Computed values

Q: What does r2SCAN give for Co4Zn in I4/m (at 4 GPa)?
A: The N(E) within ~0.2 eV of E<sub>F</sub> is 0.678 states/eV per atom, the spin polarization near the Fermi level is -59.24 % and the maximum atom-resolved spin moment is 1.822 Bohr magnetons.

Q: What does BEEF-vdW give for tetragonal Cu<sub>2</sub>NbTi<sub>3</sub> in P4/mmm?
A: The N(E) within ~0.2 eV of E<sub>F</sub> is 1.585 states/eV per atom.